LAK on r²SCAN geometries run on amorphous InGaZnO4 cooled from the melt at 270 K/ps, O atom (neighbours Ga at 1.91 Å (which has 3 O), Zn at 1.99 Å (4 O), Zn at 2.06 Å (5 O), Zn at 2.12 Å (5 O); 2.01 Å from the defect) at an O vacancy (charge +1; the missing O was bonded to 2 In and 1 Ga; nearest metals Ga at 1.3 Å, In at 2.3 Å, In at 3.0 Å, Zn at 3.1 Å and Zn at 3.6 Å) (remark: not checked against measurements; a learned potential made the glass; it may ionize in a larger cell; this form is never the stable one in HSE06) finished: contact hyperfine parameter for O-17 = -73.0 MHz, smallest-magnitude principal component of the oxygen-17 hyperfine interaction = -61.0 MHz, intermediate-magnitude principal value of the ¹⁷O hyperfine tensor = -61.0 MHz, ¹⁷O hyperfine principal value (largest in magnitude) = -97.0 MHz
LAK on r²SCAN geometries run on In-Ga-Zn oxide (amorphous, 2:1:1 metal atomic ratio), O atom (neighbours Ga at 1.89 Å (which has 4 O), Ga at 1.91 Å (4 O), In at 2.17 Å (5 O); 3.03 Å from the defect) at an O vacancy (charge +1; the missing O was bonded to 3 In; nearest metals In at 1.8 Å, In at 2.1 Å, In at 2.3 Å, In at 3.1 Å and Ga at 3.3 Å) (remark: not checked against measurements; a learned potential made the glass; it may ionize in a larger cell; this form is never the stable one in HSE06) finished: contact hyperfine parameter for O-17 = -100 MHz, smallest-magnitude principal component of the oxygen-17 hyperfine interaction = -91.0 MHz, intermediate-magnitude principal value of the ¹⁷O hyperfine tensor = -91.0 MHz, ¹⁷O hyperfine principal value (largest in magnitude) = -119 MHz
LAK on r²SCAN geometries run on amorphous In-Ga-Zn oxide (In:Ga:Zn = 1:3:6), O atom (neighbours Zn at 1.93 Å (which has 4 O), In at 2.14 Å (6 O), In at 2.15 Å (5 O); 5.01 Å from the defect) at an O vacancy holding two H (charge +1; as two H on metals; the missing O was bonded to 4 Zn; nearest metals Zn at 1.8 Å, Zn at 2.1 Å, Zn at 2.5 Å, Zn at 2.8 Å and Ga at 3.4 Å) (remark: a learned potential made the glass; the structure isn't a minimum in HSE06; this form is never the stable one in HSE06) finished: contact hyperfine parameter for O-17 = -24.6 MHz, smallest-magnitude principal component of the oxygen-17 hyperfine interaction = 0.3 MHz, intermediate-magnitude principal value of the ¹⁷O hyperfine tensor = 0.6 MHz, ¹⁷O hyperfine principal value (largest in magnitude) = -74.6 MHz
LAK on r²SCAN geometries run on In-Ga-Zn oxide (amorphous, 1:2:1 metal atomic ratio), O atom (neighbours Ga at 1.86 Å (which has 3 O), Ga at 1.99 Å (6 O), In at 2.11 Å (6 O), In at 2.57 Å (5 O); 2.87 Å from the defect) at an O vacancy holding one H (charge 0; as H on metal; the missing O was bonded to 2 Ga and 1 Zn; nearest metals Ga at 1.6 Å, Zn at 2.1 Å, Ga at 2.3 Å, Ga at 3.1 Å and Zn at 3.1 Å) (remark: not checked against measurements; a learned potential made the glass; this form is never the stable one in HSE06) finished: contact hyperfine parameter for O-17 = -41.8 MHz, smallest-magnitude principal component of the oxygen-17 hyperfine interaction = -30.2 MHz, intermediate-magnitude principal value of the ¹⁷O hyperfine tensor = -30.8 MHz, ¹⁷O hyperfine principal value (largest in magnitude) = -64.4 MHz
HSE06 on r²SCAN geometries run on Ga2O3 (amorphous), O atom (neighbours Ga at 1.89 Å (which has 4 O), Ga at 1.93 Å (4 O), Ga at 2.00 Å (5 O); 2.53 Å from the defect) at an O vacancy (charge +1; the missing O was bonded to 3 Ga; nearest metals Ga at 1.8 Å, Ga at 1.8 Å, Ga at 2.8 Å, Ga at 3.1 Å and Ga at 3.6 Å) (remark: not checked against measurements; a learned potential made the glass; this form is never the stable one in HSE06) finished: contact hyperfine parameter for O-17 = -104 MHz, smallest-magnitude principal component of the oxygen-17 hyperfine interaction = -87.0 MHz, intermediate-magnitude principal value of the ¹⁷O hyperfine tensor = -88.0 MHz, ¹⁷O hyperfine principal value (largest in magnitude) = -136 MHz
HSE06 on r²SCAN geometries run on indium zinc oxide (amorphous, 1 In per 1 Zn), O atom (neighbours Zn at 1.91 Å (which has 4 O), Zn at 2.06 Å (4 O), In at 2.10 Å (5 O), In at 2.27 Å (6 O); H at 2.20 Å; 2.2 Å from the defect) at interstitial H (charge 0; as H on metal; nearest metals Zn at 1.6 Å, Zn at 1.9 Å, In at 2.4 Å, Zn at 3.1 Å and Zn at 3.2 Å) (remark: a learned potential made the glass; the structure isn't a minimum in HSE06; this form is never the stable one in HSE06) finished: contact hyperfine parameter for O-17 = -26.0 MHz, smallest-magnitude principal component of the oxygen-17 hyperfine interaction = 0.2 MHz, intermediate-magnitude principal value of the ¹⁷O hyperfine tensor = 0.5 MHz, ¹⁷O hyperfine principal value (largest in magnitude) = -78.7 MHz
DFT-r2SCAN run on amorphous In-Ga-Zn oxide (In:Ga:Zn = 1:1:2), O atom (neighbours Zn at 1.87 Å (which has 3 O), Zn at 1.97 Å (4 O), In at 2.05 Å (6 O); 4.19 Å from the defect) at an O vacancy holding one H (charge 0; as H on metal; the missing O was bonded to 1 Ga and 2 Zn; nearest metals Ga at 1.8 Å, Zn at 2.1 Å, Zn at 2.7 Å, Zn at 2.8 Å and Zn at 3.7 Å) (remark: not checked against measurements; a learned potential made the glass; it may ionize in a larger cell; this form is never the stable one in HSE06) finished: contact hyperfine parameter for O-17 = -58.1 MHz, smallest-magnitude principal component of the oxygen-17 hyperfine interaction = -46.9 MHz, intermediate-magnitude principal value of the ¹⁷O hyperfine tensor = -47.5 MHz, ¹⁷O hyperfine principal value (largest in magnitude) = -79.8 MHz
HSE06 on r²SCAN geometries run on In-Ga-Zn oxide (amorphous, 5:1:3 metal atomic ratio), O atom (neighbours Zn at 1.96 Å (which has 4 O), In at 2.09 Å (6 O), In at 2.17 Å (3 O), In at 2.55 Å (6 O); 4.23 Å from the defect) at an O vacancy holding one H (charge 0; as H on metal; the missing O was bonded to 2 In, 1 Ga and 1 Zn; nearest metals Ga at 2.0 Å, In at 2.1 Å, In at 2.2 Å, Zn at 2.4 Å and In at 3.4 Å) (remark: not checked against measurements; a learned potential made the glass; this form is never the stable one in HSE06) finished: contact hyperfine parameter for O-17 = -28.4 MHz, smallest-magnitude principal component of the oxygen-17 hyperfine interaction = -17.7 MHz, intermediate-magnitude principal value of the ¹⁷O hyperfine tensor = -17.9 MHz, ¹⁷O hyperfine principal value (largest in magnitude) = -49.6 MHz
HSE06 on r²SCAN geometries run on amorphous Ga-Zn oxide (Ga:Zn = 5:1), O atom (neighbours Ga at 1.85 Å (which has 4 O), Ga at 1.90 Å (4 O), Zn at 2.16 Å (4 O), Ga at 2.17 Å (4 O); 2.48 Å from the defect) at an O vacancy holding one H (charge 0; as H on metal; the missing O was bonded to 2 Ga and 1 Zn; nearest metals Ga at 1.8 Å, Zn at 2.0 Å, Ga at 2.2 Å, Ga at 2.6 Å and Ga at 2.8 Å) (remark: not checked against measurements; a learned potential made the glass; this form is never the stable one in HSE06) finished: contact hyperfine parameter for O-17 = -61.9 MHz, smallest-magnitude principal component of the oxygen-17 hyperfine interaction = -55.6 MHz, intermediate-magnitude principal value of the ¹⁷O hyperfine tensor = -55.9 MHz, ¹⁷O hyperfine principal value (largest in magnitude) = -74.2 MHz
LAK on r²SCAN geometries run on amorphous In-Ga oxide (In:Ga = 1:2), O atom (neighbours Ga at 1.86 Å (which has 4 O), Ga at 1.93 Å (5 O), Ga at 1.95 Å (3 O); 4.97 Å from the defect) at an O vacancy (charge +1; the missing O was bonded to 1 In and 2 Ga; nearest metals Ga at 1.7 Å, In at 1.9 Å, Ga at 2.3 Å, In at 2.7 Å and Ga at 3.5 Å) (remark: not checked against measurements; a learned potential made the glass; this form is never the stable one in HSE06) finished: contact hyperfine parameter for O-17 = -69.6 MHz, smallest-magnitude principal component of the oxygen-17 hyperfine interaction = -59.0 MHz, intermediate-magnitude principal value of the ¹⁷O hyperfine tensor = -59.1 MHz, ¹⁷O hyperfine principal value (largest in magnitude) = -90.7 MHz
DFT-r2SCAN run on indium zinc oxide (amorphous, 2 In per 1 Zn), O atom (neighbours Zn at 1.97 Å (which has 4 O), In at 2.09 Å (3 O), In at 2.31 Å (6 O), In at 2.40 Å (5 O); 3.37 Å from the defect) at an O vacancy holding one H (charge 0; as H on metal; the missing O was bonded to 3 In; nearest metals In at 1.7 Å, Zn at 2.4 Å, In at 2.5 Å, Zn at 2.5 Å and Zn at 3.2 Å) (remark: not checked against measurements; a learned potential made the glass; the structure isn't a minimum in HSE06; it may ionize in a larger cell; this form is never the stable one in HSE06) finished: contact hyperfine parameter for O-17 = -25.4 MHz, smallest-magnitude principal component of the oxygen-17 hyperfine interaction = -12.7 MHz, intermediate-magnitude principal value of the ¹⁷O hyperfine tensor = -12.8 MHz, ¹⁷O hyperfine principal value (largest in magnitude) = -50.7 MHz
HSE06 on r²SCAN geometries run on In-Ga-Zn oxide (amorphous, 1:4:1 metal atomic ratio), O atom (neighbours Ga at 1.85 Å (which has 3 O), Ga at 1.85 Å (4 O), Ga at 1.92 Å (5 O); 2.95 Å from the defect) at an O vacancy (charge +1; the missing O was bonded to 1 In and 2 Ga; nearest metals Ga at 1.7 Å, Ga at 2.2 Å, In at 2.5 Å, Ga at 3.1 Å and Ga at 3.4 Å) (remark: not checked against measurements; a learned potential made the glass; this form is never the stable one in HSE06) finished: contact hyperfine parameter for O-17 = -70.3 MHz, smallest-magnitude principal component of the oxygen-17 hyperfine interaction = -58.8 MHz, intermediate-magnitude principal value of the ¹⁷O hyperfine tensor = -59.2 MHz, ¹⁷O hyperfine principal value (largest in magnitude) = -92.8 MHz
LAK on r²SCAN geometries run on gallium zinc oxide (amorphous, 1 Ga per 2 Zn), O atom (neighbours Ga at 1.85 Å (which has 3 O), Ga at 1.86 Å (4 O), Ga at 1.94 Å (4 O); 1.86 Å from the defect) at an O vacancy (charge +1; the missing O was bonded to 3 Ga; nearest metals Ga at 1.6 Å, Ga at 1.9 Å, Ga at 2.4 Å, Zn at 3.5 Å and Zn at 3.7 Å) (remark: not checked against measurements; a learned potential made the glass; this form is never the stable one in HSE06) finished: contact hyperfine parameter for O-17 = -77.0 MHz, smallest-magnitude principal component of the oxygen-17 hyperfine interaction = -64.0 MHz, intermediate-magnitude principal value of the ¹⁷O hyperfine tensor = -65.0 MHz, ¹⁷O hyperfine principal value (largest in magnitude) = -103 MHz
HSE06 on r²SCAN geometries run on indium gallium oxide (amorphous, 1 In per 5 Ga), O atom (neighbours Ga at 1.81 Å (which has 3 O), Ga at 1.89 Å (4 O), In at 2.36 Å (6 O); 2.26 Å from the defect) at an O vacancy (charge +1; the missing O was bonded to 3 Ga; nearest metals Ga at 1.7 Å, Ga at 1.9 Å, Ga at 2.3 Å, In at 3.5 Å and Ga at 3.7 Å) (remark: not checked against measurements; a learned potential made the glass; this form is never the stable one in HSE06) finished: contact hyperfine parameter for O-17 = -32.4 MHz, smallest-magnitude principal component of the oxygen-17 hyperfine interaction = -15.4 MHz, intermediate-magnitude principal value of the ¹⁷O hyperfine tensor = -15.8 MHz, ¹⁷O hyperfine principal value (largest in magnitude) = -66.2 MHz
DFT-r2SCAN run on gallium zinc oxide (amorphous, 1 Ga per 5 Zn), O atom (neighbours Zn at 1.89 Å (which has 3 O), Zn at 1.99 Å (3 O), Zn at 1.99 Å (4 O), Zn at 2.05 Å (4 O); 2.97 Å from the defect) at an O vacancy (charge +1; the missing O was bonded to 5 Zn; nearest metals Zn at 2.2 Å, Zn at 2.2 Å, Zn at 2.3 Å, Zn at 2.4 Å and Zn at 2.7 Å) (remark: not checked against measurements; a learned potential made the glass; it may ionize in a larger cell; this form is never the stable one in HSE06) finished: contact hyperfine parameter for O-17 = -76.0 MHz, smallest-magnitude principal component of the oxygen-17 hyperfine interaction = -67.0 MHz, intermediate-magnitude principal value of the ¹⁷O hyperfine tensor = -67.0 MHz, ¹⁷O hyperfine principal value (largest in magnitude) = -95.0 MHz
DFT-r2SCAN run on In-Ga-Zn oxide (amorphous, 4:2:3 metal atomic ratio), O atom (neighbours In at 2.10 Å (which has 5 O), In at 2.11 Å (5 O), In at 2.17 Å (6 O); H at 2.09 Å; 2.09 Å from the defect) at interstitial H (charge 0; as H on metal; nearest metals Zn at 1.8 Å, Ga at 2.6 Å, Zn at 2.8 Å, In at 2.8 Å and In at 3.1 Å) (remark: a learned potential made the glass; the structure isn't a minimum in HSE06; this form is never the stable one in HSE06) finished: contact hyperfine parameter for O-17 = -47.2 MHz, smallest-magnitude principal component of the oxygen-17 hyperfine interaction = -30.9 MHz, intermediate-magnitude principal value of the ¹⁷O hyperfine tensor = -31.1 MHz, ¹⁷O hyperfine principal value (largest in magnitude) = -79.7 MHz